Computed values

HSE06@PBE gives a (001) thin film of LiBr (thickness ~14 Å, Ag replacing the outermost Li atoms) an electron affinity χ of 3.38 eV.

GGA-PBEsol gives the (10-10) face of wurtzite AlAs (3.5 Å thin film) a computed smallest valence-to-conduction band gap at the same k-point of 2.413 eV. Experiment gives bulk AlAs (F-43m) a smallest direct gap of 3.1 eV.

HSE predicts that TiSiO4 (C2, monoclinic) has a computed band-gap energy of 5.46 eV.

PBE+D3(BJ) gives a nanosheet of 3R-TaS2 (4-layer) a cleaving energy of 0.58 J/m^2.

GW (G0W0 from PBE) gives Ga2O3 (R-3, rhombohedral) a computed band-gap energy of 4.57 eV. In the lab, Ga2O3 (phase not stated) shows a band gap of 4.6 eV (probably optical gap).

GGA-PBEsol gives the (110) face of fct CoPt (3.8 Å thin film) a net spin moment of 1.23 μB/atom.

LDA gives a Cu atom occupying a Co lattice site (Cu_Co) in PtCoO2 (R-3m, rhombohedral) (doped with 25% copper) a density of states N(E) averaged over approximately E_F ± 0.4 eV of 0.572 states/eV per atom, a spin polarization ratio near the Fermi energy of -10.93 %, a net μ_spin per cell of 1.528 μB and a max. atomic spin moment m_s of 0.509 μB.

GGA-PBEsol predicts that the (11-20) face of CoCu (P-6m2, hexagonal) (8.6 Å thin film) (remark: doubtful) has a spin polarization ratio near the Fermi energy of -60.70 %.

GGA-PBE gives the (11-20) face of SnSi3C2Ge2 (P3m1, trigonal) (5.5 Å thin film) an average nearest-neighbor distance of 2.030 Å, a distance between the top and bottom atomic planes of the slab of 4.815 Å and a closest atom–atom distance of 1.785 Å.

PET-MAD-S 1.6 (machine-learned potential) gives the (111) surface of fcc Ir (Fm-3m) (8.9 Å film) a surface energy σ of 2.46 J/m^2.

GGA-PBEsol predicts that the (001) surface of Pt2Mo-type VNi2 (Immm) (11.4 Å film) has a density of states N(E) averaged over approximately E_F ± 0.2 eV of 1.254 states/eV per atom.

GGA-PBE predicts that the (10-10) face of lonsdaleite (C) (P6_3/mmc, hexagonal) (13.1 Å thick hydrogen-passivated film) has an ionization potential of 2.94 eV.

PBE0@PBE gives Zn6Te2S3Se (Pmm2, orthorhombic) a computed band-gap energy of 2.84 eV.

LDA+U gives SnPbZrTiO6 (R3m, rhombohedral) a V/N of 13.1 Å³ per atom.

HSE06@PBE predicts that the (110) surface of RhTaO4 (I41md) (4.7 Å film) has an electron affinity χ of 5.57 eV.

GGA-PBEsol gives a neutral missing Pt atom (v_Pt) in Fe2PtPd (I4/mmm, tetragonal) (supercell size: 32 atoms) an average outward displacement of the defect's nearest neighbors of -0.039 Å and a largest atomic shift in the host crystal of 0.072 Å.

GGA-PBE predicts that the (110) face of Be2MnCo (Fm-3m, cubic) (3.7 Å thin film) has a work function Φ of 4.50 eV.

r2SCAN+D3(BJ) predicts that a Ga atom occupying a Ge lattice site (Ga_Ge) (site 2 of 2) in a sheet of GeAsSe (1 of 8 replaced) (remark: doubtful) has a net μ_spin per cell of 1 μB.

LDA predicts that a neutral missing In atom (v_In) (site 1 of 3) in In3GaSe4 (P3m1, trigonal) (supercell size: 32 atoms) has a computed energy separation between the highest filled and lowest empty states of 0.000 eV.

PET-OMat-S (machine-learned potential) predicts that the (11-20) surface of AgCuBr2 (R3m) (4.2 Å film) has a surface energy σ of 0.06 J/m^2.

GGA-PBEsol gives a neutral interstitial C atom (C_i) in ZrVN2 (P-3m1, trigonal) (biaxially strained by -4.5% in the (0001) plane (ordered-cell indices), supercell of 36 atoms) a density of states N(E) averaged over approximately E_F ± 0.4 eV of 0.483 states/eV per atom.

GGA-PBE gives a neutral O interstitial in Li2Fe2CS (P4mm) (24-atom cell, from the pure elements) (remark: doubtful: it includes the strain energy of another functional's geometry) a ΔE_f of 0.15 eV.

GGA-PBE gives the (11-20) face of TiTaC2 (R-3m, rhombohedral) (7.7 Å thin film) a density of states N(E) averaged over approximately E_F ± 0.2 eV of 0.357 states/eV per atom.

MACE-MPA-0+D3(BJ) (machine-learned potential) gives Sr2HfZrO6 (I4/m, tetragonal) a lowest zone-centre optic mode frequency (negative when imaginary) of -84.38 cm-1.